Computed values

DFT-r2SCAN predicts that a L12 DyAl3(210) slab has a work function φ of 3.44 eV. DFT-r2SCAN gives a NaSr2Ta3O9(11-20) slab (space group P-3m1) a work function φ of 3.12 eV. DFT-r2SCAN gives the (011) surface of Hf3Cu4Si4 (space group Immm) a work function φ of 3.87 eV. DFT-r2SCAN gives the (201) surface of Ti4N (space group Cmmm) a work function φ of 4.25 eV.